a-InGaZnO4 (cooling rate 3 K/ps), O atom (bonded to 3 Ga; 3.05 Å from the defect) at an O vacancy (charge 0; the missing O was bonded to 2 In, 1 Ga and 1 Zn; nearest metals Zn at 1.5 Å, In at 1.9 Å, Ga at 2.1 Å, In at 3.0 Å and Ga at 3.6 Å)
functional: r2SCAN meta-GGA
remark: such values missed their lab check; a learned potential made the glass; includes a lasting rearrangement of the glass
¹⁷O quadrupolar coupling constant C_Q: 4.87 MHz
EFG asymmetry parameter η: 0.57